First-principles data

Formula & Space group & System & Theory & Result & experiment \\
\hline
vanadium triiodide & P6₃/mcm & - & r2SCAN+U+rVV10 & volumetric mass density 5.00 g/cm^3; energy above the convex hull of competing phases 31 meV atom⁻¹ & VI3 (phase not stated): density 5.21 g/cm³ (298 K) \\
Bi2SiO5 & Aem2 & no spin & r2SCAN meta-GGA & calculated electronic band gap 2.98 eV & - \\